## Sc-doped monoclinic Hf0.75Zr0.25O2 (P21/c) with Sc on 6.25% of cation sites and charge-compensating vacancies on 1.56% of O sites, stress-free, one quasi-random Hf23Zr7Sc2O63 cell
r2SCAN+rVV10 results
average Born effective charge of Sc: 3.87 e
average Born effective charge of Hf: 5.13 e
average Born effective charge of Zr: 5.19 e
average Born effective charge of O: -2.57 e

## vacancy-compensated Sc-doped Pca2₁ HfO2, Sc on 12.5% of cation sites and vacancies on 3.12% of O sites, (111) film at 0% biaxial strain, one quasi-random Hf28Sc4O62 cell
r2SCAN+rVV10 results
average Born effective charge of Sc: 3.93 e
average Born effective charge of Hf: 5.15 e
average Born effective charge of O: -2.58 e

## polar orthorhombic (Pca21) ZrO2 with Sc on 6.25% of the cation sites and compensating vacancies on 1.56% of the O sites, (001) film at -2% biaxial strain, one quasi-random Zr30Sc2O63 cell
r2SCAN+rVV10 results
average Born effective charge of Sc: 3.95 e
average Born effective charge of Zr: 5.35 e
average Born effective charge of O: -2.68 e

## monoclinic (P21/c) Hf0.5Zr0.5O2 with Sc on 6.25% of the cation sites and compensating vacancies on 1.56% of the O sites, clamped to the polar phase's (001) plane at +1% biaxial strain, in its own lowest orientation, one quasi-random Hf15Zr15Sc2O63 cell
r2SCAN+rVV10 results
average Born effective charge of Sc: 3.88 e
average Born effective charge of Hf: 5.14 e
average Born effective charge of Zr: 5.22 e
average Born effective charge of O: -2.59 e

## w-GaN:Sc with Sc at 33.3% of cation sites, filling adjacent (0001) cation layers successively, stress-free, Ga32Sc16N48 cell
r2SCAN+rVV10 results
mean BEC of Sc perpendicular to c: 3.14 e
mean Z*_∥(Sc), parallel to c: 3.09 e
mean BEC of Ga perpendicular to c: 2.71 e
mean Z*_∥(Ga), parallel to c: 2.84 e
mean BEC of N perpendicular to c: -2.85 e
mean Z*_∥(N), parallel to c: -2.92 e

## Sc-doped monoclinic HfO2 (P21/c) with Sc on 6.25% of cation sites and charge-compensating vacancies on 1.56% of O sites, clamped to the polar phase's (001) plane at +2% biaxial strain, in its own lowest orientation, one quasi-random Hf30Sc2O63 cell
r2SCAN+rVV10 results
average Born effective charge of Sc: 3.87 e
average Born effective charge of Hf: 5.11 e
average Born effective charge of O: -2.56 e

## monoclinic ZrO2, space group P21/c, with Sc on 6.25% and Ta on 6.25% of cation sites, stress-free, one quasi-random Zr28Sc2Ta2O64 cell
r2SCAN+rVV10 results
average Born effective charge of Sc: 4.03 e
average Born effective charge of Zr: 5.31 e
average Born effective charge of Ta: 6.32 e
average Born effective charge of O: -2.65 e